DFT results

[SevenNet-0 (machine-learned potential)] Sn2CdZnO4 in P4/mmm: V/N = 14.3 Å3/atom
[DFT-PBEsol] holmium oxysulfide in No. 164: computed VBM–CBM gap = 0.37 eV
[MACE-MPA-0+D3(BJ) (machine-learned potential)] sodium sulfide in No. 62: enthalpy of formation = -1.17 eV per atom; vs lab value: Na2S (Fm-3m): formation enthalpy = -364.8 kJ/mol (298 K)
[DFT-PBEsol] vacancy-ordered double perovskite cesium tellurium chloride, -0.5% uniaxial strain parallel to [110]: strain-induced change in total energy = 0.040 meV/atom, uniaxial tensile stress (negative in compression) = -0.083 GPa